Simulation summary

We ran DFT-r2SCAN on V$_2$Co$_3$Zn$_2$ (space group R-3m, No. 166) (remark: metallic, and in good metals electrons carry most of the heat) and found that its ratio of bulk modulus to shear modulus is 2.45, its speed of sound (longitudinal) is 5.73 km s⁻¹, its shear wave velocity is 2.95 km s⁻¹, its mean acoustic wave velocity is 3.30 km s⁻¹, its Debye characteristic temperature is 423 K and its minimum lattice thermal conductivity κ$_{min}$ is 1.2 W/(m K). When Ba(AsF6)2 (space group P-1) is calculated with r²SCAN+rVV10, the ratio of bulk modulus to shear modulus is 1.63, the speed of sound (longitudinal) is 3.23 km s⁻¹, the shear wave velocity is 1.88 km s⁻¹, the mean acoustic wave velocity is 2.09 km s⁻¹, the Debye characteristic temperature is 264 K and the minimum lattice thermal conductivity κ$_{min}$ is 0.70 W/(m K).